First-principles data

[ωB97M-V/SMD//B3LYP-D4] reaction of Si(OH)3-OPO(OH)2 (phosphosilicate glass model cluster) with OH⁻ in water to break the Si–O bond, 3 further explicit waters, etchant at 1 mol/L, associative path (remark: this method missed its lab check; the change with temperature is unreliable): ΔG‡(80 °C, largest rise from reactants or any earlier minimum) = 50.7 kJ/mol, log10 of the pseudo-first-order Eyring rate constant per bond in s⁻¹ at 80 °C and 1 mol/L etchant = 5.4
[ωB97M-V/SMD//B3LYP-D4] the aqueous cleavage of the Ge-Ge bond of Ge(GeH3)(OH)2-GeH3 (a cluster model of germanium) by water, 3 further explicit waters, in pure water, associative path (remark: this method missed its lab check; the change with temperature is unreliable; ωB97M-V's barriers for Ge and SiGe are far above those from measured etch rates): ΔG‡(80 °C, largest rise from reactants or any earlier minimum) = 145.6 kJ/mol, log10 of the per-bond transition state theory rate in s⁻¹ at 80 °C in pure H2O = -8.7, ΔG‡(160 °C, largest rise from reactants or any earlier minimum) = 160.4 kJ/mol, log10 of the per-bond transition state theory rate in s⁻¹ at 160 °C in pure H2O = -6.4
[ωB97M-V/SMD//B3LYP-D4] Si–Si oxidation reaction between the HO2⁻ anion and the Si(SiH3)F2–SiH3 molecular cluster model of silicon in water, 3 further explicit waters, etchant at 1 mol/L, multistep oxidation (remark: this method missed its lab check; the change with temperature is unreliable): ΔG‡(80 °C, largest rise from reactants or any earlier minimum) = 29.9 kJ/mol, log10 of the pseudo-first-order Eyring rate constant per bond in s⁻¹ at 80 °C and 1 mol/L etchant = 8.5
[ωB97M-V/SMD//B3LYP-D4] aqueous oxidation of the Si-Si bond of SiF-Si across the dimer of a nine-atom cage cut from Si(100) and capped with H (a cluster model of silicon) by HO2⁻, 3 further explicit waters, etchant at 1 mol/L, multistep oxidation (remark: this method missed its lab check; the change with temperature is unreliable): Gibbs energy of activation at 80 °C taken as the largest increase from the reactants or any preceding minimum on or off the reaction path = 53.7 kJ/mol, log10 of the pseudo-first-order Eyring rate constant per bond in s⁻¹ at 80 °C and 1 mol/L etchant = 4.9
[ωB97M-V/SMD//B3LYP-D4] aqueous-phase oxidation of Ge(SiH3)F2-SiH3 (a model cluster for SiGe) with H2O2 at the Ge-Si bond, 3 further explicit waters, etchant at 1 mol/L, multistep oxidation (remark: this method missed its lab check; the change with temperature is unreliable; ωB97M-V's barriers for Ge and SiGe are far above those from measured etch rates): ΔG‡(80 °C, largest rise from reactants or any earlier minimum) = 83.6 kJ/mol, log10 of the pseudo-first-order Eyring rate constant per bond in s⁻¹ at 80 °C and 1 mol/L etchant = 0.5
[ωB97M-V/SMD//B3LYP-D4] the aqueous cleavage of the Si-C bond of Si(OH)3-CH2SiH3 (a cluster model of SiC or SiCO) by OH⁻, 4 further explicit waters, etchant at 1 mol/L, associative path (remark: this method missed its lab check; the change with temperature is unreliable; B3LYP-D4 and ωB97M-V disagree, so the saddle may be misplaced): ΔG‡(80 °C, largest rise from reactants or any earlier minimum) = 105.6 kJ/mol, log10 of the pseudo-first-order Eyring rate constant per bond in s⁻¹ at 80 °C and 1 mol/L etchant = -2.7
[ωB97M-V/SMD//B3LYP-D4] reaction in which H2O2 oxidizes the Si-Si bond of the silicon model cluster SiH2(OH)-SiH2OH in water, 3 further explicit waters, etchant at 1 mol/L, multistep oxidation (remark: this method missed its lab check; the change with temperature is unreliable): ΔG‡(80 °C, largest rise from reactants or any earlier minimum) = 97.8 kJ/mol, log10 of the pseudo-first-order Eyring rate constant per bond in s⁻¹ at 80 °C and 1 mol/L etchant = -1.6
[ωB97M-V/SMD//B3LYP-D4] aqueous Si(GeH3)(OH)2-GeH3 + H3PO4 reaction (Si–Ge cleavage, SiGe cluster model), 3 further explicit waters, etchant at 1 mol/L, associative path (remark: this method missed its lab check; the change with temperature is unreliable; ωB97M-V's barriers for Ge and SiGe are far above those from measured etch rates): ΔG‡(80 °C, largest rise from reactants or any earlier minimum) = 92.2 kJ/mol, log10 of the pseudo-first-order Eyring rate constant per bond in s⁻¹ at 80 °C and 1 mol/L etchant = -0.8, ΔG‡(160 °C, largest rise from reactants or any earlier minimum) = 110.5 kJ/mol, log10 of the pseudo-first-order Eyring rate constant per bond in s⁻¹ at 160 °C and 1 mol/L etchant = -0.4
[ωB97M-V/SMD//B3LYP-D4] NH2OH-induced Si-O bond rupture in the Si(OSiH3)2(OH)-OSiH3 cluster model of SiO2 in aqueous media with the reagent's O as the donor atom, 3 further explicit waters, etchant at 1 mol/L, associative path (remark: this method missed its lab check; the change with temperature is unreliable): ΔG‡(80 °C, largest rise from reactants or any earlier minimum) = 100.9 kJ/mol, log10 of the pseudo-first-order Eyring rate constant per bond in s⁻¹ at 80 °C and 1 mol/L etchant = -2.1
[ωB97M-V/SMD//B3LYP-D4] the aqueous cleavage of the Si-O bond of SiH2(OH)-OSiH3 (a cluster model of hydrogen silsesquioxane) by F⁻, 3 further explicit waters, etchant at 1 mol/L, associative path (remark: this method missed its lab check; the change with temperature is unreliable; rough, as its top isn't a saddle): ΔG‡(80 °C, largest rise from reactants or any earlier minimum) = 74.5 kJ/mol, log10 of the pseudo-first-order Eyring rate constant per bond in s⁻¹ at 80 °C and 1 mol/L etchant = 1.8
[ωB97M-V/SMD//B3LYP-D4] aqueous-phase oxidation of GeF3-SnH3 (a model cluster for GeSn) with H2O2 at the Ge-Sn bond, 3 further explicit waters, etchant at 1 mol/L, multistep oxidation (remark: this method missed its lab check; the change with temperature is unreliable): Gibbs energy of activation at 80 °C taken as the largest increase from the reactants or any preceding minimum on or off the reaction path = 105.2 kJ/mol, log10 of the pseudo-first-order Eyring rate constant per bond in s⁻¹ at 80 °C and 1 mol/L etchant = -2.7
[ωB97M-V/SMD//B3LYP-D4] hydrolysis of the Ge–Si bond in the SiGe cluster model GeH(SiH3)(OH)-SiH3 by H2O in aqueous solution, 3 further explicit waters, in pure water, direct path with no adduct (remark: this method missed its lab check; the change with temperature is unreliable; ωB97M-V's barriers for Ge and SiGe are far above those from measured etch rates): ΔG‡(80 °C, largest rise from reactants or any earlier minimum) = 175.4 kJ/mol, log10 of the per-bond transition state theory rate in s⁻¹ at 80 °C in pure H2O = -13.1, ΔG‡(160 °C, largest rise from reactants or any earlier minimum) = 188.3 kJ/mol, log10 of the per-bond transition state theory rate in s⁻¹ at 160 °C in pure H2O = -9.7
[ωB97M-V/SMD//B3LYP-D4] aqueous cleavage of the Si-Si bond of Si(AsH2)(SiH3)(OH)-SiH3 (a cluster model of silicon with arsenic) by water, 3 further explicit waters, in pure water, direct path with no adduct (remark: this method missed its lab check; the change with temperature is unreliable): ΔG‡(80 °C, largest rise from reactants or any earlier minimum) = 118.6 kJ/mol, log10 of the per-bond transition state theory rate in s⁻¹ at 80 °C in pure H2O = -4.7, ΔG‡(160 °C, largest rise from reactants or any earlier minimum) = 132.7 kJ/mol, log10 of the per-bond transition state theory rate in s⁻¹ at 160 °C in pure H2O = -3.0
[ωB97M-V/SMD//B3LYP-D4] breaking of the Ga-O bond in a cluster model of Ga2O3, Ga(OH)2(H2O)-OGa(OH)2(H2O), on reaction with Cl⁻ in the aqueous phase, 3 further explicit waters, etchant at 1 mol/L, a path on which the metal first binds the new group (remark: this method missed its lab check; the change with temperature is unreliable; the metal has fewer neighbors than in many solids, so may react far more easily than its film; the metal may hold too few waters; ωB97M-V's barriers on metals are below measured ones; forms with a further bridge, which can be much lower, were left out): ΔG‡(80 °C, largest rise from reactants or any earlier minimum) = 26.4 kJ/mol, log10 of the pseudo-first-order Eyring rate constant per bond in s⁻¹ at 80 °C and 1 mol/L etchant = 9.0